First-principles data

Compound	Space group	Functional	Remark	Result
hexagonal Ca3Al4Ga2	#189	r2SCAN meta-GGA	-	electron-phonon resistivity at 300 K 31.7 uOhm cm
tetragonal MgCdHg2Se4	#121	PBEsol+D3(BJ)	doubtful: it includes the strain energy of another functional's geometry	ΔH_f -0.46 eV atom⁻¹
orthorhombic ZrVCo	#74	HSE06 hybrid DFT	doubtful: it relaxed to a cell whose proportions differ from the given one's by over 8%	calculated VBM–CBM gap 0.00 eV
cubic Ca4H3F5	#215	MS2	-	ΔH_f -2.66 eV atom⁻¹